Simulation summary

UTcC2 [Pnma] by r²SCAN → average DOS within approximately ±0.4 eV of the Fermi level 1.204 states/eV per atom
AgBC4N4 [P-43m, no. 215], under uniaxial strain of -1.6% in the [001] direction by r²SCAN (remark: doubtful) → hole conductivity effective mass (directional harmonic mean) 4.537 m₀
Co3CuTi2 [P3m1], at 4.5 GPa by PBEsol+DMFT → largest screened d-shell local moment in the paramagnetic phase 0.660 Bohr magnetons, largest instantaneous d-shell magnetic moment 1.667 Bohr magnetons, m*/m_band 1.794
Te2SeSO8 [Cm, no. 8], under uniaxial strain of +1% in the [010] direction by G0W0+BSE → binding energy E_bind of the lowest momentum-direct exciton 0.471 eV, energy of the lowest optically active exciton 4.245 eV, BSE refractive index at 589 nm 2.232
Zr4Si2CN [P-3m1, no. 164] by r²SCAN+D3(BJ)-ATM → enthalpy of formation -1.08 eV atom⁻¹
niobium titanium bismuth antimonide (Nb2Ti2BiSb) [I4mm, no. 107] by r²SCAN → average DOS within approximately ±0.2 eV of the Fermi level 0.700 states/eV per atom, GH 30.12 GPa, aggregate Young's modulus Y (VRH) 82.02 GPa, single-crystal elastic constant C11 118.9 GPa, single-crystal elastic constant C12 67.07 GPa, single-crystal elastic constant C13 88.08 GPa
cubic CaSiO3 perovskite [Pm-3m], -2.25% biaxial strain in the (001) plane by WC → effective mass of electrons 0.51 m₀
Cd4GeSiO8 [P2/m] by r²SCAN (remark: doubtful) → hole conductivity effective mass (directional harmonic mean) 2.648 m₀